RPBE run on Al-substituted (Rh site) asymmetric 52.2° Σ75 (3 -4 0)/(2 -11 10) boundary in RhAl (CsCl type), lowest arrangement found, 3.01 antisite atoms per nm² (remark: not checked against measurements) finished: average ΔE_seg per antisite with respect to substitution in bulk RhAl (negative values favor segregation) = -2.13 eV